{"compound": "V2WMoTe8", "space_group": "P3m1", "system": "Ta substituting for Mo, 1 in 4", "method": "r²SCAN+rVV10", "lattice constant a [Å]": 3.585, "lattice constant c [Å]": 27.99, "mean distance from the doped site to its 6 nearest neighbours [Å]": 2.761, "change in volume per atom [%]": 0.188}
{"compound": "Ag2HgO4", "space_group": "I41/a", "method": "r²SCAN", "lattice constant a [Å]": 5.967, "lattice constant c [Å]": 10.13, "density [g/cm³]": 8.847, "mean distance to the nearest neighbour [Å]": 2.066, "mean distance from Ag to its 4 nearest neighbours [Å]": 2.000}